Calculated properties

1. β-chromium(II) pyrophosphate: r2SCAN+U bulk modulus B_0 97 GPa
2. ScTaF8 in P21: r2SCAN+rVV10 mass density 5.38 g cm⁻³, E_coh 5.77 eV/atom
3. TaMo2C2 in Cmc21, compare: mixture: BEEF-vdW DFT formation energy E_form (BEEF-vdW) -0.284 eV/atom, formation energy uncertainty from the BEEF-vdW ensemble 0.155 eV/atom, ensemble error estimate for the energy with respect to the mixture of competing phases 5 meV/atom, proportion of ensemble members predicting it to be more stable than the competing-phase mixture 0.00 %
4. Li2FeO3 in C2/m: r2SCAN+U volume 8.4 Å^3/atom